Simulation summary

GaN(0001) with 0.75 ML F (relative to top-layer Ga), ligand transfer F* + AlCl(CH3)2 → CH3* + AlFCl(CH3), which hands CH3 to a top Ga atom (originally bonded to 3 N and 3 F), 1.40 nm² slab cell by r2SCAN+rVV10 (remark: other bonds change too; the polar slab has an unscreened field) → equilibrium length of the newly formed C-Ga bond in the optimized product structure 1.95 Å